Computed values

crystal; space group; case; theory; remark; result
Si(110) slab with H atoms on the remaining surface sites; -; "band of the wag of NH2 bonded to Si (mixed with the motion of the slab's own bonds; one mode per cell) at the reacting site after the step NH3(g) → NH2* + H* (at two bonded surface atoms (bare Si and bare Si)), A_cell = 1.3 nm²"; rev-vdW-DF2; the product may have lower forms; harmonic wavenumber 432 cm-1
hydroxylated α-cristobalite SiO2(101) (single silanols, 4.9 OH/nm²); -; band of the O-H stretch of OH bonded to Si (2 modes per cell) at the reacting site before the step O-H* + SiMe2(NMe2)2 → O-SiMe2(NMe2)* + HNMe2, A_cell = 1.6 nm²; rev-vdW-DF2; such values missed their lab check in r2SCAN+rVV10; harmonic wavenumber (intensity-weighted mean) 3622 cm-1
monoclinic HfO2; P21/c; C on O's site next to Ti on Hf's site, charge +2, at a 3-fold site of O, C1 symmetry, local vibrational mode: the only one; RPBE at r2SCAN's lattice; its lab check passed, but had no case like this; harmonic wavenumber 894 cm-1
clean AlAs(110); -; "gain peak (mostly the umbrella of CH3 bonded to C; the higher in wavenumber of 2 such) in the infrared difference spectrum (after less before, reacting groups only, field normal to the surface, 20 cm-1 line width) of the step AsH2C(CH3)3(g) → AsHC(CH3)3* + H* (at two bonded surface atoms (bare Al and bare As)), A_cell = 1.4 nm²"; r2SCAN+rVV10; the product may have lower forms; harmonic wavenumber 1406 cm-1